## c-silicon, interstitial manganese, charge +2, spin 5/2, about Td symmetry, nucleus: Si with 4 Si at 2.35 Å, 4.82 Å from the atom with the most spin, mean of 4 alike
HSE06 results
net spin on the atom (in its Voronoi cell): 0.018 electrons
net s spin on the atom (in its PAW sphere): 0.001 electrons
net p spin on the atom (in its PAW sphere): 0.007 electrons
net d spin on the atom (in its PAW sphere): 0.001 electrons